Computed values

K on Cu's site in amorphous Cu50Ta50, mean over sites / r²SCAN (remark: not checked against measurements; a learned potential made the glass; some hops differ from the host atom's; only 2 sites gave a value; sites were chosen for an easy hop of the host's atom) / binding energy to a neighbouring Cu vacancy (positive if they attract) 0.84 eV
Ge_Cu substitutional defect in amorphous Cu50Ta50, mean over sites / r²SCAN (remark: not checked against measurements; a learned potential made the glass; only 1 site gave a value; sites were chosen for an easy hop of the host's atom) / binding energy to a neighbouring Cu vacancy (positive if they attract) 0.17 eV / barrier to hop into a neighbouring Cu vacancy 1.57 eV
In_Cu substitutional defect in amorphous Cu50Ta50, mean over sites / r²SCAN (remark: not checked against measurements; a learned potential made the glass; only 1 site gave a value; sites were chosen for an easy hop of the host's atom) / binding energy to a neighbouring Cu vacancy (positive if they attract) -0.08 eV / barrier to hop into a neighbouring Cu vacancy 0.87 eV